Calculated properties

Al in Fm-3m, decohesion at a (111) layer of beryllium atoms substituting for aluminum, Γ_Be = 3.63 nm⁻² (1 per 4 primitive 2D cells), cell charge q = 0, cleaved between atomic planes spaced by 2.30 Å by RPBE on rescaled r2SCAN geometries (remark: the same calculation in r2SCAN missed its lab check) => E_seg per Be atom (bulk → relaxed cleavage surface, negative values weaken cohesion) 0.18 eV, relative change in relaxed W_sep vs. the pure crystal 6.7 %